Computed values

Compound & Space group & Case & Functional & Remark & Result \\
\hline
GaN & P63mc & wurtzite structure, in shear on (11-20) along [0001], other stresses relaxed & DFT-r2SCAN & - & min. phonon freq. (21% shear strain, small-supercell q-points, excl. Γ acoustic modes, imaginary if < 0) 2.70 THz; min. phonon freq. (31.5% shear strain, small-supercell q-points, excl. Γ acoustic modes, imaginary if < 0) 1.63 THz \\
water-solvated [Cd(NO$_3$)$_2$(H$_2$O)$_4$] complex & - & pentagonal bipyramidal, singlet, ligand bound by 3 O; ligand, in any protonation state: nitrate & B3LYP-D4/C-PCM with no outer waters & - & minimum bond distance r(Cd–O_lig) 2.443 Å; longest bond length from Cd to the ligand's O 2.550 Å; shortest Cd–O$_w$ bond distance 2.324 Å; longest Cd–water bond distance 2.355 Å \\
LuCd$_2$ & P6/mmm, no. 191 & monocrystalline with (10$\bar{1}$1) top facet, current flow along [$\bar{1}$2$\bar{1}$0], zero surface specularity & PBEsol + a Boltzmann size-effect model & not checked against measurements; its bulk resistivity comes from a calculation that missed its lab check; the phonons aren't converged; the lattice has imaginary phonons at 295 K in one or more functionals & electrical resistivity as a 5 nm thin film at 295 K 29.3 μΩ-cm; electrical resistivity as a 10 nm thin film at 295 K 23.5 μΩ-cm; electrical resistivity as a 20 nm thin film at 295 K 20.6 μΩ-cm \\
a 3-atom Sn cluster on bare Si(100), with buckled dimers (p(2×2)) & - & lowest form found, unreacted with the surface & r2SCAN+rVV10 & this method missed its lab check; may include a change of the surface itself & energy gain per atom on clustering of isolated adatoms (positive if clustering is favourable) 0.35 eV; E_(N−1) + E$_1$ − E$_N$ (adsorbed clusters and isolated adatom) 0.48 eV \\
gaseous SiF2ClI⁺ & - & doublet, cation of: chlorodifluoroiodosilane & ωB97X-D3(BJ) & - & θ_F-Si-I 104 deg \\
gaseous RhCp(PF3) & - & name: (cyclopentadienyl)(trifluorophosphine)rhodium & r2SCAN-D4//ωB97X-D3(BJ) & not checked against measurements; a ground state's spin is unsure & VIE 6.96 eV; adiabatic ionization potential 6.72 eV; E(neutral) − E(anion) with both at the neutral equilibrium geometry 1.35 eV; EA (adiabatic) 1.87 eV \\
homogeneous gas-phase protolytic reaction between SiF$_4$ and CH$_3$OH producing SiF$_3$OCH$_3$ and HF & - & - & CCSD(T)//ωB97X-D3(BJ) & the same calculation in ωB97M-V missed its lab check on activation energies & activation enthalpy ΔH‡ at 298 K for the singlet pathway from isolated reactants 86.6 kJ mol⁻¹ \\
Mo(110) (clean surface) & - & C atom (in C12H11Mo; bonded to H, 2 C and Mo; one of 6 alike) of reacted Mo(C6H6)2 (split into C12H11Mo (on Mo) and H (on Mo)), coverage = 0.89/nm2 & r2SCAN+rVV10 & other products may be lower & bond length d(C-H) 1.08 Å; lower end of the C–C bond-length range 1.42 Å; longest C–C bond length 1.44 Å; bond length d(C-Mo) 2.30 Å; height z (z = 0 at the top heavy atom of the adsorbate-free surface) 2.9 Å \\
substitutional N at the O site in low-density amorphous InGaZnO$_4$ (ρ = 5.53 g/cm³) & - & O site originally coordinated by Ga (1.90 Å), two Zn (2.02 and 2.12 Å) and In (2.11 Å) & DFT-HSE06 & a learned potential made the glass; not checked against measurements, and a related check on crystals missed; one site in one model & reaction energy for filling the oxygen vacancy with ½N$_2$ (charge state 0 → -1, Fermi level at the CBM, negative if favorable) 0.31 eV; reaction energy for filling the oxygen vacancy with ½N$_2$ (charge state +2 → -1, Fermi level at the CBM, negative if favorable) 0.42 eV \\
WC & P$\bar{6}$m2, no. 187 & free-standing [10$\bar{1}$0] NW (diameter 0.65 nm), longitudinal transport at 300 K, one 16-atom W$_8$C$_8$ unit per period & PBEsol + non-self-consistent spin-orbit coupling on rescaled r2SCAN geometries & not checked against measurements; functionals differ widely on its moments; gapped, so only thermal carriers conduct and the value is very unsure & ballistic Landauer conductance 0.0293 G₀; ballistic conductance per unit cross-sectional area 0.0069 ×10¹⁵ S/m²; conductance per unit cross section relative to bulk in the ballistic limit 0.0232; relative conductivity σ/σ$_{bulk}$ (constant-τ approximation, same τ for both) 0.0062 \\
AlH$_2$(N(CH$_3$)$_3$)* decomposition to AlH$_2$* and N(CH$_3$)$_3$* over W(110) & - & - & rev-vdW-DF2 & this method missed its lab check & activation energy from the adsorbed reactant 1.14 eV \\
gaseous Al(EtCp)Me2 & - & name: (ethylcyclopentadienyl)dimethylaluminium & ωB97M-V//ωB97X-D3(BJ) & - & carbon 2p content of the orbital vacated by vertical electron removal 91 %; carbon 2s content of the orbital vacated by vertical electron removal 4 %; r$_{rms}$ (ionized orbital, vertical ionization) 2.3 Å \\
3-layer stack of H-MoTe2 in AbA BcB CaC stacking & - & site order bottom to top, uppercase = anion, symmetric double-gate doping, T$_{el}$ = 300 K, fixed ions, ΔV = V$_{vac}$(top) − V$_{vac}$(bottom), each extrapolated to the midplane of the outermost atoms & DFT (LDA) & the same calculation in r2SCAN+rVV10 missed its lab check & electrostatic potential difference across the stack at an electron concentration of 3×10¹³ cm⁻² -68.6 mV \\
amorphous Al2O3 with 7.2 OH per nm² & - & surface O atom (bonded to H and Al, and to Si of the adsorbate; 0.1 Å below the adsorbate-free surface's top heavy atom) beside intact adsorbed SiH3Cl, coverage 0.90 per nm² & PBEsol ΔSCF on r2SCAN+rVV10 geometries & its lab check passed, but had no case like this; one small patch, and a learned potential made the glass; the surface is metastable, as it has a lower form; a bond of the surface opens & O 1s BE (vs. E$_{vac}$ of the adsorbate-free surface, one-point calibration to experiment) 538.09 eV; O 1s binding energy shift relative to the substrate peak 2.05 eV \\
non-crystalline HfO$_2$ with an areal fluorine density of 6.7 atoms nm⁻² & - & reaction F* + SiMe3(NMe2) → NMe2* + SiMe3F (SiMe3(NMe2) = (dimethylamino)trimethylsilane), lateral cell area 1.19 nm², under 10 Pa of gas & transition-state theory on r2SCAN+rVV10 & this method missed its lab check on sticking probabilities; one patch of a glass that a learned potential made; the slab has a lower form & log10(r$_{net}$ / s⁻¹) per site at 150 °C, competing reactions neglected -5.9; log10(r$_{net}$ / s⁻¹) per site at 250 °C, competing reactions neglected -3.8; log10(r$_{net}$ / s⁻¹) per site at 350 °C, competing reactions neglected -3.5; log10(r$_{net}$ / s⁻¹) per site at 450 °C, competing reactions neglected -3.3 \\
product complex of the gas-phase reaction Al(CH3CH(CH3)O)(CH3)2 + SiH(OSiH3)3 → AlH(CH3CH(CH3)O)(CH3) + Si(CH3)(OSiH3)3 & - & singlet; second reactant: a molecular model of a hydride; surface modeled: silica & ωB97X-D3(BJ) & - & Si-C internuclear distance for the bond formed in going from reactants to products 1.83 Å; Mayer bond order for the silicon–carbon bond established in the course of the reaction 1.25 \\
clean TiC(100) & - & reaction HfCl4 → HfCl3* + Cl*, 1.21 nm² periodic slab model & r2SCAN+rVV10 & not checked against measurements & adsorbed-product state energy with respect to the isolated reactants -1.21 eV \\
zinc-blende InP & F-43m & Er on In's site, neutral & PBEsol (partly with r2SCAN force constants) + T-matrix and Boltzmann transport & the same calculation in r2SCAN missed its lab check & critical defect density n$_c$ for a 10% loss of lattice thermal conductivity (LTC) at room temperature 1.8e+18 cm^-3; critical defect density n$_c$ for a 50% loss of lattice thermal conductivity (LTC) at room temperature 4.5e+19 cm^-3 \\
clean ruthenium (0001) versus OH-terminated amorphous SiO$_2$ (4.1 OH/nm²) & - & initial uptake of MoCl5 after the inhibitor bis(dimethylamino)dimethylsilane (100 Pa; a layer with a one-molecule gap in each cell wherever it stays), at 10 Pa precursor & transition-state theory on r2SCAN+rVV10 (no better than guessing on published processes) & this method missed its lab check on sticking probabilities; first steps on ideal surfaces, not a film's selectivity; one patch of a glass that a learned potential made; the slab has a lower form; this approach missed its lab check on selectivity; uptake on Ru(0001) is rough & log10 of the uptake selectivity for Ru(0001) over SiO$_2$ (ratio of rates) at 250 °C 4.9 \\
amorphous indium gallium zinc oxide with an atomic ratio of In:Ga:Zn = 2:1:3 & - & 24 In atoms, quenched structure 1, no defects & r2SCAN with semicore states & such values missed their lab check, which had only other elements; a learned potential made the glass & site-averaged absolute value of C_Q for ¹¹⁵In (all In sites) 213 MHz; average magnitude of C_Q(¹¹⁵In) for the 5 In atoms bonded to 5 O 245 MHz; average magnitude of C_Q(¹¹⁵In) for the 18 In atoms bonded to 6 O 205 MHz \\
additional F atom in a-TiN & - & in one simulation cell, at the energetically most favorable site, 2.06, 2.12 and 2.20 Å from neighboring Ti atoms & DFT-r2SCAN & a learned potential made the glass & wavenumber of the lowest of three localised fluorine modes in a rigid host 309 cm-1; vibrational wavenumber of F in the frozen host (intermediate of three modes) 341 cm-1; highest of the three F vibrational frequencies with host atoms fixed 386 cm-1 \\
gaseous MgCl(OH)⁺ & - & doublet, cation of: chloro(hydroxo)magnesium & ωB97X-D3(BJ) & - & mode 1 harmonic frequency (6 modes sorted low to high) 194 cm-1; mode 2 harmonic frequency (6 modes sorted low to high) 257 cm-1; mode 3 harmonic frequency (6 modes sorted low to high) 427 cm-1; mode 4 harmonic frequency (6 modes sorted low to high) 521 cm-1; mode 5 harmonic frequency (6 modes sorted low to high) 644 cm-1; mode 6 harmonic frequency (6 modes sorted low to high) 3839 cm-1 \\
WO$_3$(001) (monoclinic, clean surface) & - & ordered monolayer of the carboxylic acid C3H6O2 (R-COOH → RCOO* + H*, R = ethyl, H* on a surface anion), areal density 1.84 nm⁻², 1-molecule supercell & optB88-vdW on rev-vdW-DF2 geometries & not checked against measurements; protons moved, so the layer isn't quite the equation's product & grafting energy per molecule from the vapour onto the ungrafted surface (favourable when negative) -1.54 eV \\
gas-phase reaction SiF3(acac) → SiF2(acac) + F & - & acac: acetylacetonato & ωB97M(2)//PBE0-D3(BJ) & - & enthalpy of bond dissociation at 298 K 491.9 kJ mol⁻¹ \\